Calculated properties

Crystal, System, Method, Remark, Result
MoI4 on the (110) surface of molybdenum precovered with 23.2 boron atoms per nm², supercell area of 1.12 nm², RPBE//rev-vdW-DF2, the same calculation in rev-vdW-DF2 missed its lab check on clean surfaces, E_ads (negative if bound) -2.05 eV
HCHO adsorbed on Ru(0001) precovered with 5.9 C2H5 per nm², 1.02 nm² cell, RPBE//rev-vdW-DF2, the same calculation in rev-vdW-DF2 missed its lab check on clean surfaces, E_ads (negative if bound) 0.14 eV; change in adsorption energy relative to the clean surface (positive = weaker binding) 0.72 eV
CH3CH2OH(ad) on a Rh(111) slab preloaded with 1.9 acac ligands per nm², "1.57 nm² cell, acac: acetylacetonate", rev-vdW-DF2, this method missed its lab check on clean surfaces, E_ads (negative if bound) -0.91 eV
Si3H8 adsorbed on Si-terminated tetragonal MoSi2(112) precovered with 1.8 C6H6 per nm², supercell area of 1.65 nm², RPBE//rev-vdW-DF2, the same calculation in rev-vdW-DF2 missed its lab check on clean surfaces, E_ads (negative if bound) 0.38 eV
H2O2 on amorphous Al2O3 bearing 7.2 nm⁻² F, "undissociated, 0.90 molecules/nm²", r2SCAN+rVV10, "not checked against measurements; one small patch, and a learned potential made the glass; the surface is metastable, as it has a lower form; a bond of the surface opens", adsorption energy E_ads (negative = exothermic) -1.35 eV
AlH2(Me-amd) adsorbed on Al/Cu-terminated θ-CuAl2(101), "Me-amd: N,N'-dimethylacetamidinate", rev-vdW-DF2, this method missed its lab check, "E_ads (negative if bound) -1.60 eV; E_form using solid Al and CH4, NH3 and H2 gases as references 2.51 eV"
Ni(CO)4 adsorbed on Al/Ni-terminated NiAl(110) precovered with 5.3 CH3 per nm², 0.94 nm² cell, r2SCAN+rVV10//rev-vdW-DF2, the same calculation in rev-vdW-DF2 missed its lab check on clean surfaces, E_ads (negative if bound) -2.02 eV; change in adsorption energy relative to the clean surface (positive = weaker binding) 0.10 eV
adsorbed HCOOH on rutile SnO2(110) after fluorination to 4.7 terminal plus 4.7 bridging F per nm², "undissociated, 0.78 molecules/nm²", ωB97M-V//r2SCAN+rVV10, not checked against measurements; depends on the slab's thickness, adsorption energy E_ads (negative = exothermic) -0.68 eV